Computed values

| crystal | symmetry | system | functional | remark | result | expt. |
|---|---|---|---|---|---|---|
| MgZn4S5 | R3m | - | DFT (PBE) | - | calculated band gap Eg 2.16 eV | - |
| GaIn2Sc6N9 | #162 | neutral nitrogen vacancy defect (Vac_N) (site 2 of 3), 36-atom cell | DFT (PBE) | - | average outward breathing displacement of the defect's nearest neighbours 0.104 angstrom; max. displacement of host atoms 0.110 angstrom | - |
| LiNa2SbO4 | #187 | substitutional zinc on the lithium site (Zn_Li), under -1% of biaxial strain in the (0001) plane (on the ordered crystal's own axes), 1 in 4 | SCAN | doubtful: it includes the strain energy of another functional's geometry | energy of substitution -0.38 eV | - |
| Hg2AuPt9P2 | #8 | far pair | DFT (PBEsol) | - | DOS within ~0.4 eV of EF 0.356 states/eV per atom; pair interaction energy (negative = attractive) 0.431 eV | - |
| Sn2SSe (100) surface | #31 | 8.2 Å film | DFT (PBE) | - | ionization potential (IP) 5.07 eV | - |
| CaF2-type cobalt disilicide (110) surface | - | 7.5 Å film | DFT (PBEsol) | - | average nearest-neighbour interatomic distance 2.289 angstrom; film thickness measured between the outermost atomic centers 5.696 angstrom; closest atom–atom distance 2.287 angstrom | - |
| Al2PAs (11-20) surface | #160 | 17.9 Å film | DFT (PBE) | - | ionization potential (IP) 5.44 eV | - |
| ZrHfSi2O8 | #82 | substitutional gallium on the silicon site (Ga_Si) (site 1 of 2), 1 in 4 | LAK | - | total spin magnetic moment of the cell 1 μ_B; highest spin magnetic moment among all atomic sites 0.111 μ_B | - |
| NbTaHf2C4 | #12 | neutral hafnium vacancy defect (Vac_Hf) (site 3 of 3), 32-atom cell, from the pure elements | DFT (r2SCAN) | - | formation energy E_f 6.47 eV | - |
| Ti2AlN | P63/mmc | W substituting for Ti, 1 in 16 | DFT (r2SCAN) | - | DOS within ~0.4 eV of EF 0.410 states/eV per atom | - |
| GaInAsN | #25 | - | DFT (PBEsol) | - | DOS within ~0.4 eV of EF 0.248 states/eV per atom; energy of mixing ΔE_mix (reference states: InGaN2 and InGaAs2, both in space group P-4m2) 232.6 meV per atom | - |
| Ag | Fm-3m | (111) surface, 21.1 Å film | DFT (PBE) | - | work function φ 4.44 eV | work function = 4.6 eV (single crystal, (111) face, UPS secondary electron cutoff) |
| zinc sulfide | #160 | substitutional silver on the zinc site (Ag_Zn) (site 3 of 4), 1 in 16 | DFT (PBE) | doubtful: it includes the strain energy of another functional's geometry | energy of substitution 2.27 eV | - |
| GeSi13 | #160 | neutral silicon vacancy defect (Vac_Si) (site 9 of 13), 42-atom cell, Si-rich | PET-OMat-S (machine-learned potential) | - | formation energy E_f 3.53 eV | - |
| AsSbCl3I3 | P3 | sheet, 1 layer | PBE+D3(BJ) | - | cleavage energy 0.17 J/m^2 | - |
| CdSe2O5 | C2/c | (001) surface, 10.4 Å film | DFT (PBEsol) | - | ionization potential (IP) 6.62 eV | - |
| HCdOCl | #186 | neutral cadmium vacancy defect (Vac_Cd), 32-atom cell | hybrid DFT (HSE06) | - | calculated widest DOS gap near the Fermi level EF 3.416 eV; calculated highest occupied to lowest unoccupied eigenvalue gap 0.000 eV; total spin magnetic moment of the cell 2 μ_B; highest spin magnetic moment among all atomic sites 0.162 μ_B | - |
| ε-titanium hydride | #139 | substitutional oxygen on the hydrogen site (O_H), 12.5% O | DFT (r2SCAN) | - | lattice constant a 3.187 angstrom; c 4.482 angstrom; average distance from the dopant site to its 10 nearest neighbors 2.135 angstrom; volumetric strain based on volume per atom 6.493 % | - |
| TiZrC2 (010) surface | #59 | 7.2 Å film | PET-OMAD-S (machine-learned potential) | - | surface energy γ 2.68 J/m^2 | - |
| Al2In3P3Sb2 | Cm | - | PET-MAD-S 1.6 (machine-learned potential) | - | heat of formation -0.35 eV atom⁻¹ | - |
| ScSi2NbO8 | #119 | substitutional tantalum on the niobium site (Ta_Nb), 1 in 4 | DFT (r2SCAN) | - | lattice constant a 6.495 angstrom; c 5.921 angstrom; average distance from the dopant site to its 8 nearest neighbors 2.115 angstrom; volumetric strain based on volume per atom -0.026 % | - |
| ZnPdSr2Si6 (010) surface | #8 | 6.6 Å film | DFT (PBE) | doubtful | DOS within ~0.2 eV of EF 0.359 states/eV per atom | - |
| B1 yttrium nitride (001) surface | - | 12.1 Å film | DFT (PBEsol) | - | surface energy γ 1.13 J/m^2 | - |
| omega-phase titanium (0001) surface | - | 4.7 Å film | DFT (PBE) | - | surface energy γ 2.51 J/m^2 | Ti (phase not stated): mean surface energy = 1.69 J/m² (at the melting point) |